Computed values

DFT-r2SCAN gives TiSe (titanium monoselenide) (Pnma, #62) a total magnetic moment per atom of 0.00 Bohr magnetons per atom. DFT-r2SCAN gives TaNb2B6 (P6/mmm) an atomic volume of 9.2 Å³ per atom. DFT-r2SCAN gives P$_2$Se$_6$Zr (P4$_2$/m, #84) a total magnetic moment per atom of 0.00 Bohr magnetons per atom. DFT-r2SCAN gives Ba6Y2Al4O15 (P2/c) a mass per unit volume of 5.27 g/cc, an energy relative to the most stable decomposition products of -16 meV per atom and a cohesive energy of the solid of 6.19 eV atom⁻¹. In experiments on Ba6Y2Al4O15 (phase not stated), the density is 5.29 g/cm³ (theoretical full density). DFT-HSE06 gives AgCuHgSiS4 (I-4) a calculated min. direct gap of 1.46 eV. DFT-r2SCAN gives CrFeO$_3$ (R-3, #148) an atomic volume of 9.8 Å³ per atom. AFQMC on cohesion (against r²SCAN) predicts that KBa2IO6 (Fm-3m) has a change in cohesive energy on going from DFT to auxiliary-field QMC of -0.01 eV atom⁻¹. DFT-r2SCAN predicts that Ca2CuIn3 (Cm) has a calculated band-gap energy of 0.00 eV. DFT-r2SCAN predicts that KSCN (potassium thiocyanate) (Pbcm, #57) has a mass per unit volume of 1.92 g/cc, an energy relative to the most stable decomposition products of 34 meV per atom and a cohesive energy of the solid of 4.58 eV atom⁻¹. When it is measured, the density is 1.89 g/cm³ (orthorhombic). DFT-HSE06 predicts that ordered Mg$_{0.5}$Zn$_{0.5}$Te$_{0.5}$Se$_{0.5}$ (R3m, #160) has a calculated min. direct gap of 2.54 eV and a bandgap calculated with spin–orbit coupling (SOC) of 2.25 eV. spin-polarised G0W0@HSE06 (with PBEsol+U's spin-orbit coupling added) predicts that CaO$_5$V$_3$ (P2$_1$/m, #11) has a conduction band edge spin splitting (HSE06+G0W0 with SOC) of 0.00 eV, a fundamental gap from one-shot GW on top of HSE06 including spin–orbit effects of 1.21 eV and a HSE06+G0W0+SOC energy of the lowest empty d level relative to the conduction band minimum of 0.00 eV. the RPA on formation and cohesion (on r²SCAN's orbitals) predicts that CuP$_2$Sm (I4/mmm, #139) has an ACFDT-RPA formation energy of -0.95 eV atom⁻¹.